Calculated properties

1. initially bare amorphous InGaZnO4, with O replaced by 2 F at 7.7 per nm², recoil ejection of In from the surface, kick along the outward normal to the In atom, which has 2 In-O and 4 In-F bonds to the surface and lies 1.78 Å below the highest atom, 1.16 nm² cell at 0 K, one trajectory after a recoil of 8.822 eV, the departing fragment being the kicked atoms with any ligands that hung on them, less any that have broken away: r2SCAN molecular dynamics (remark: may be off, as the trajectory didn't conserve energy well; a learned potential made the glass) total on-site magnetic moment of the departing fragment's atoms at 226.31 fs 0.00 Bohr magnetons, total on-site magnetic moment of the departing fragment's atoms at 271.31 fs 0.00 Bohr magnetons